DFT results

At the at 1550 nm, r²SCAN carried to HSE06's gap by Miller's rule level, tetragonal AlLi2BS4 [I-4, No. 82] (wavelength: 1550) shows a maximum phase-matched effective nonlinear coefficient at 1550 nm of 3.79 pm/V, a phase-matched figure of merit d_eff²/n³ at 1550 nm of 1.605 pm²/V², a powder SHG coefficient at 1550 nm of 3.56 pm/V and a d_max (all polarizations parallel, 1550 nm) of 4.86 pm/V.
According to at 1550 nm, r²SCAN carried to HSE06's gap by Miller's rule, hexagonal LaB2N3 [P-62m, No. 189] (wavelength: 1550) has a maximum phase-matched effective nonlinear coefficient at 1550 nm of 11.40 pm/V, a phase-matched figure of merit d_eff²/n³ at 1550 nm of 11.204 pm²/V², a powder SHG coefficient at 1550 nm of 10.42 pm/V and a d_max (all polarizations parallel, 1550 nm) of 15.10 pm/V.